Calculated properties

When antipolar orthorhombic (Pbca) Hf0.5Zr0.5O2 with La on 3.12% of the cation sites and Ta on 3.12% of the cation sites (stress-free, one quasi-random Hf15Zr15LaTaO64 cell) is calculated with r²SCAN+rVV10, the effective coordination of Ta atoms is 6.7, the mean bond length around Ta is 2.050 Å, the effective coordination of O atoms is 3.4 and the mean bond length around O is 2.139 Å.